{"formula": "ferroelectric Pca2_1 Hf0.5Zr0.5O2(111) film sandwiched between Ru(0001) electrodes under short-circuit conditions", "case": "6 cation planes thick, ordered alloy, hcp Ru strained to fit the film, abrupt single-domain model, polarization counted from cubic fluorite, polarized from bottom to top, with one O vacancy just under cation plane 3 from the bottom (by its place in the cubic fluorite), on a site that is threefold in the bulk, one per 45 Å², neutral cell", "xc": "LDA on r²SCAN+rVV10 geometries", "remark": "not checked against measurements; includes a change in the film far from the defect", "defect formation energy of the vacancy (chemical potential from O2 at 0 K, no correction applied) [eV]": 6.46}
{"formula": "shorted FeCAP made of (001)-oriented Pca21 Hf0.5Zr0.5O2 and (111)-oriented, titanium-terminated TiN electrodes", "case": "8 cation planes thick, ordered alloy, rock-salt TiN strained to fit the film, abrupt single-domain model, polarization counted from cubic fluorite, polarized from bottom to top, with one O vacancy between cation planes 7 and 8 from the bottom, on a site that is fourfold in the bulk, one per 79 Å², neutral cell", "xc": "PBEsol on r²SCAN+rVV10 geometries", "remark": "not checked against measurements; the film became distorted at an interface", "defect formation energy of the vacancy (chemical potential from O2 at 0 K, no correction applied) [eV]": 5.45}